Computed values

LAK ΔSCF on r2SCAN geometries run on low-density non-crystalline InGaZnO4 (mass density 5.24 g/cm³), Ga atom (neighbours O at 1.82, 1.85, 1.86 and 1.91 Å; nearest metal Ga at 2.76 Å; 1.93 Å from the defect) at an O vacancy (charge +2; the missing O was bonded to 1 In and 2 Ga; nearest metals Ga at 1.9 Å, Ga at 2.2 Å, In at 2.7 Å, Ga at 3.2 Å and Zn at 3.5 Å) (remark: not checked against measurements; a learned potential made the glass; without the cell's charged background, about 0.2 eV higher per unit of positive charge) finished: Ga 2p chemical shift in binding energy, referenced to the average of all Ga sites in the defect-free film = 0.88 eV